Simulation summary

- trigonal Co$_{3}$Si$_{2}$Ge (P-3m1): PET-OMat-S (machine-learned potential) (remark: doubtful: the cell and its end members may not have kept one structure) mixing enthalpy with respect to Pm-3m CoSi and Pm-3m CoGe 24.89 meV atom⁻¹